Simulation summary

Task: estimate the r²SCAN result for NY2Zn (Cmcm).
Answer: mean density of states in a window of roughly ±0.2 eV centred on EF 0.436 states/eV per atom

Q: What does PBEsol give for Sc6IrCo (I4/mmm)?
A: The E_form is -0.31 eV atom⁻¹.

Q: What does LC-ωPBE give for Sn2BiNbO6 (R3)?
A: The computed minimum direct energy gap is 7.982 eV.

Q: What does PBE0 give for La3CuSiSe7 (P63)?
A: The computed minimum direct energy gap is 3.363 eV.